According to r²SCAN+rVV10, BiPtTe (Pmn21, No. 31) has an EFG Vzz (Pt) of -4.76 ×10²¹ V/m² and an EFG asymmetry parameter η at the Pt site of 0.73. According to r²SCAN+rVV10, cubic BeS (111)A grown on cubic BAs (111)B, fit 4 (remark: not checked against measurements) has a CBO (film − the substrate) of 0.47 eV. At the r2SCAN level, the 197Au Mössbauer effect in AuSn (Cmcm, No. 63) shows a QS(Au) of 0.34 mm/s, an EFG Vzz (Au) of 3.14 ×10²¹ V/m² and an EFG asymmetry parameter η at the Au site of 0.22. At the r2SCAN level, Sc5IrCu4 (P4/mmm, No. 123) shows an EFG Vzz (Ir) of -2.56 ×10²¹ V/m², an EFG asymmetry parameter η at the Ir site of 0.00, an abs(CQ) for Ir of 50.5 MHz and a max. NQR freq. (Ir) of 25.3 MHz. According to r2SCAN, Ca6MgGa5 (Cmmm, No. 65) has a second-order elastic constant C44 of 16.7 GPa. According to r2SCAN, the 119Sn Mössbauer spectrum of Y5AuSn3 (P63/mcm) has an EFG asymmetry parameter η at the Sn site of 0.12. At the r2SCAN level, the 189Os Mössbauer effect in La2OsO5 (I4/m, No. 87) shows a signed quadrupole coupling constant (QCC) of Os of 54.07 mm/s, an EFG Vzz (Os) of 75.9 ×10²¹ V/m² and an EFG asymmetry parameter η at the Os site of 0.00. At the r²SCAN + SOC level, MnAu3 (Pmmn, No. 59) shows a Mn orbital moment for magnetization along the b axis of -0.004 Bohr magnetons and an orbital moment μL of Mn for spins parallel to the a axis of -0.001 Bohr magnetons. At the HSE06 + SOC level, p-type transport in CaRhIn4 (Pmma, No. 51) shows an absolute Seebeck coefficient S(T = 900 K) at doping level N = 1e+18 cm⁻³ of 4 μV/K, an absolute Seebeck coefficient S(T = 900 K) at doping level N = 1e+19 cm⁻³ of 4 μV/K, an absolute Seebeck coefficient S(T = 900 K) at doping level N = 1e+20 cm⁻³ of 4 μV/K and an absolute Seebeck coefficient S(T = 900 K) at doping level N = 1e+21 cm⁻³ of 4 μV/K. At the r²SCAN+U level, NaLaEuF6 (P3, No. 143) shows a magnetic ordering (Curie) temperature of 0.46 K, a magnetic transition temperature (MFA) of 0.66 K, a ΘCW of 0.66 K, a bandwidth of the spin-wave dispersion of 0.085 meV, a spin-wave stiffness coefficient of 0.20 meV Å² and an exchange stiffness A of 0.00 pJ/m. According to r²SCAN + SOC, elpasolite Rb2NaFeF6 has an E_MCA of -0.030 meV per magnetic atom. At the r2SCAN level, Np3O8 (Cmmm) shows a cohesive energy (E_coh) of 6.41 eV per atom and a density of 8.43 g/cc. At the r²SCAN + SOC level, Fe4Zn5 (I4/mmm, No. 139) shows a magnetocrystalline anisotropy K of -0.93 MJ/m³ and an E_MCA of -0.17 meV per magnetic atom. According to HSE06 + SOC, mobile electrons in BaSrZrSnO6 (F-43m, No. 216) has a peak τ-scaled power factor σS²/τ at room temperature of 13 ×10¹⁰ W/(m K² s). At the r²SCAN + SOC level, Mn2Co4GaAl (P4/mmm, No. 123) shows a μ_orb of Co (spins ∥ c) of 0.013 Bohr magnetons, a μ_orb of Ga (spins ∥ c) of 0.002 Bohr magnetons, an orbital moment μL of Co for spins parallel to the a axis of 0.013 Bohr magnetons and an orbital moment μL of Ga for spins parallel to the a axis of 0.002 Bohr magnetons. According to r²SCAN with HSE06 band edges, C on O's site in rhombohedral Ca3SiO5 (R3m) (site 9b at 0.12 0.88 0.46, in the growth that favours it most) (remark: The perfect crystal gains by a distortion that a defect or a carrier set off in another calculation, so it is probably unstable at 0 K, and these numbers are for the undistorted form) has a defect formation energy ΔHD,q (q = +3, EF = EV) of -1.28 eV and a defect formation energy ΔHD,q (q = +2, EF = EV) of -0.25 eV.